At the r2SCAN+SOC level, the neutral strontium vacancy (next to 4 Au and 8 Zn) in Au1 Sr2 Zn3 [Fmmm, no. 69] (supercell size: 36 atoms) shows a N(E) within ~0.4 eV of EF of 0.585 states/eV per atom.